Simulation summary

crystal	space group	system	method	result
Ti4MoN5	R-3m	-	PBE	mean atomic volume 9.7 Å^3/atom
cadmium(II) oxide (CdO)	-	freestanding sheet	PBE+D3(BJ)	E_vac − E_VBM 3.93 eV